DFT (LDA) predicts that trigonal MgCdS2 [P3m1, trigonal] (4 GPa) has a length of lattice vector a of 3.957 Å, a cell parameter along the c axis of 6.381 Å, a density of 3.854 g/cm3, an avg. NN distance rNN of 2.397 Å, a shortest Cd–X distance (X in the first shell) of 2.443 Å and a maximum first-shell Cd–neighbour separation r_max of 2.452 Å.

DFT-PBEsol gives orthorhombic PTaO4 [Cmmm, orthorhombic] (under uniaxial strain of +2% in the [010] direction) a length of lattice vector a of 6.479 Å, a length of lattice vector b of 6.685 Å, a cell parameter along the c axis of 2.654 Å, a density of 7.971 g/cm3, an avg. NN distance rNN of 1.778 Å and a shortest O–X distance (X in the first shell) of 1.689 Å.

DFT-PBEsol predicts that orthorhombic Ti2GaAl [Cmmm, orthorhombic] (under biaxial strain of -0.75% in the (100) plane) has a length of lattice vector a of 5.598 Å, a length of lattice vector b of 7.895 Å, a cell parameter along the c axis of 2.778 Å, a density of 5.205 g/cm3, an avg. NN distance rNN of 2.778 Å and a shortest Ga–X distance (X in the first shell) of 2.778 Å.

DFT-PBE predicts that SiC [P3m1] (+0.75% biaxial strain in the (0001) plane) has a length of lattice vector a of 3.118 Å, a cell parameter along the c axis of 12.64 Å, a density of 3.129 g/cm3, an avg. NN distance rNN of 1.902 Å, a shortest Si–X distance (X in the first shell) of 1.900 Å and a maximum first-shell Si–neighbour separation r_max of 1.907 Å. Experiment gives unstrained SiC (mixed 4H and 6H, P63mc) a density of 3.21 g/cm³ (ceramic, sintered with 1.5 wt% C added, about 0.6 wt% O in powder).

DFT-PBEsol predicts that Ti4Nb4Si5Ge3 [Pm] (+0.75% uniaxial strain along [100]) has a length of lattice vector a of 8.870 Å, a length of lattice vector b of 3.539 Å, a cell parameter along the c axis of 8.823 Å, a density of 6.224 g/cm3, an avg. NN distance rNN of 2.574 Å and a shortest Ge–X distance (X in the first shell) of 2.539 Å.

DFT-PBEsol gives TaTiRu2Rh2Co2 [Pmmm] a length of lattice vector a of 3.689 Å, a length of lattice vector b of 3.782 Å, a cell parameter along the c axis of 7.540 Å, a density of 11.91 g/cm3, an avg. NN distance rNN of 2.625 Å and a shortest Ta–X distance (X in the first shell) of 2.642 Å.

PBE+D3(BJ) gives TaMo3S8 [Imm2] (+1% uniaxial strain along [001]) a length of lattice vector a of 3.184 Å, a length of lattice vector b of 23.86 Å, a cell parameter along the c axis of 5.585 Å, a density of 5.676 g/cm3, an avg. NN distance rNN of 2.411 Å and a shortest S–X distance (X in the first shell) of 2.407 Å.

DFT-PBEsol gives ScInN2 [P3m1] (at 5 GPa) a length of lattice vector a of 3.515 Å, a cell parameter along the c axis of 5.334 Å, a density of 5.464 g/cm3, an avg. NN distance rNN of 2.090 Å and a mean In-site bond distance (CN = 4) of 2.133 Å.